- Ba$_3$Nb$_2$S$_7$ in I4/mmm: r2SCAN+rVV10 shortest Nb–S distance 2.41 angstrom, shortest Ba–S distance 3.08 angstrom
- Cu14AuSn in Amm2: r²SCAN Drude plasma energy ħΩ_p 6.55 eV, rms electron group velocity at E$_F$ 8.14 ×10⁵ m/s, figure of merit ρ$_{0λ}$ 9.97 ×10⁻¹⁶ Ω m², minimum unscreened plasma frequency 6.42 eV, maximum plasma frequency 6.62 eV, ρ × λ (best axis) 9.77 ×10⁻¹⁶ Ω m²